Simulation summary

InGaZnO₄ (amorphous, quench rate = 3 K/ps), O atom (bonded to 1 Ga and 3 Zn; 3.05 Å from the defect) at an O vacancy (charge 0; the missing O was bonded to 1 Ga and 2 Zn; nearest metals Ga at 1.4 Å, Zn at 1.8 Å, Zn at 1.9 Å, Ga at 2.9 Å and Ga at 3.0 Å) by r2SCAN (remark: such values missed their lab check; a learned potential made the glass) → ¹⁷O quadrupole coupling constant (C_Q) 2.09 MHz, quadrupolar asymmetry 0.35